Simulation summary

Sc2Hf5NbN8 (space group P6_3/mmc, no. 194) | DFT-r2SCAN | modulus of elasticity in shear: 185 GPa | elastic modulus: 451 GPa
Tl3NbO4 (space group Pmn21), N on O's site | the study of a defect (r²SCAN, against HSE06's band edges) | ΔEf of the defect at midgap under optimal growth conditions for its formation: 2.96 eV
V3Pd22In7 (space group Cmmm) | DFT-r2SCAN | modulus of elasticity in shear: 51 GPa | elastic modulus: 139 GPa
Sc2Mg3Sn3 (space group P6_3/mcm, no. 193) | DFT-r2SCAN | magnetization M: 0.00 μB per atom
Ni3Cu2 (space group I4/mmm) | DFT-r2SCAN | V/N: 10.9 Å³/atom
AlGe2AsO8 (space group C2/c), (110) surface | r²SCAN+rVV10 | ionisation energy I at the semilocal level: 8.36 eV | electron affinity (semilocal DFT): 5.47 eV
Be4PoSe3 (space group Pmn2_1, no. 31) | r²SCAN+rVV10 | calculated band gap: 1.59 eV
LiCuTe (space group F-43m, no. 216) | r²SCAN+rVV10 | calculated lowest direct bandgap: 1.57 eV
TlO(OH) (space group R3m) | r²SCAN+rVV10 | V/N: 12.3 Å³/atom
YCu2O4(111) surface (space group C2/c, no. 15) | r²SCAN+U+rVV10 | valence band maximum below the vacuum level: 5.08 eV
CsKGa2O(BO3)2 (space group C222_1, no. 20) | DFT-r2SCAN | modulus of elasticity in shear: 8 GPa | elastic modulus: 22 GPa
Sc4Se3S3 (space group P2_1/m, no. 11) | r²SCAN+rVV10 | incompressibility: 46 GPa
HgGe20Sb3I3 (space group Pm-3n, no. 223) | r²SCAN+rVV10 | magnetization M: 0.00 μB per atom
Ge28Sb3(21-31) surface (space group R3m, no. 160) | r²SCAN+rVV10 | surface energy σ: 1.10 J m⁻²
Na2FeAlO4 (space group Pc, no. 7) | r²SCAN+U | E_form: -2.31 eV per atom
TlCu5S3 (space group Cmcm) | DFT-r2SCAN | ρ: 6.29 g/cc | decomposition energy (negative if stable): 18 meV/atom | cohesive energy: 3.63 eV per atom
SrNi2B2C (space group I4/mmm) | DFT-r2SCAN | V/N: 11.6 Å³/atom
NaCaCuSi (space group Pmn2_1, no. 31) | DD-r²SCANH with spin-orbit coupling | calculated band gap: 0.31 eV
LiBeSnPN4 (space group Pc) | DFT-r2SCAN | modulus of elasticity in shear: 107 GPa | elastic modulus: 263 GPa
Cu5Sb4Te5(0001) surface (space group R3m, no. 160) | DFT-r2SCAN | DFT-r2SCAN adsorption energy of atomic fluorine: -0.16 eV
CaCoNiSi2(116) surface (space group I-4m2, no. 119) | DFT-r2SCAN | surface energy σ: 1.51 J m⁻²
YCI (space group P2_1/c, no. 14) | rev-vdW-DF2 | magnetization M: 0.00 μB per atom
TeO2 (space group P21/c) | DFT-r2SCAN | ρ: 5.55 g/cc | decomposition energy (negative if stable): 28 meV/atom | cohesive energy: 3.68 eV per atom; vs lab value: TeO2 (P41212): cohesive energy 3.57 eV per atom (heats of formation); TeO2 (phase not stated): density 5.91 g/cm³ (one of two forms listed, form not named)
Sr3BeO4 (space group Pnma, no. 62) | r²SCAN+rVV10 | ρ: 4.76 g/cc | decomposition energy (negative if stable): 30 meV/atom | cohesive energy: 5.65 eV per atom
InAlBr4 (space group Pnna, no. 52) | DFT-HSE06 | calculated lowest direct bandgap: 4.50 eV | calculated Eg^SOC: 4.40 eV
Pt8Ag (space group P-31m) | DFT-r2SCAN | magnetization M: 0.00 μB per atom
Pb31PdSe32 (space group C2/m, no. 12) | HSEsol | ρ: 8.34 g/cc | decomposition energy (negative if stable): 23 meV/atom
Tc3Co(10-10) surface (space group P6_3/mmc, no. 194) | DFT-r2SCAN | vacuum work function: 4.68 eV
Th7Co4Ge3Si6 (space group P-6) | DFT-r2SCAN | magnetization M: 0.00 μB per atom
NbMnCo2 (space group Fm-3m, no. 225) | r²SCAN, at 300 K with vibrations | mean atomic volume at T = 300 K (r²SCAN, lattice vibrations included): 13.36 Å³/atom
Al2CmN3 (space group Cmc2_1, no. 36) | DFT-r2SCAN | incompressibility: 171 GPa
Nb3I7 (space group Cmce) | r²SCAN+rVV10 | ρ: 5.56 g/cc | decomposition energy (negative if stable): 16 meV/atom | cohesive energy: 3.67 eV per atom